Calculated properties

[HSE06 at r²SCAN's lattice] B4 ZnO, point defect N_i, charge +1, Cs symmetry, local vibrational mode: the highest of 2, mainly a stretch of O-N (remark: its lab check passed, but had no case like this): harmonic wavenumber = 1557 cm-1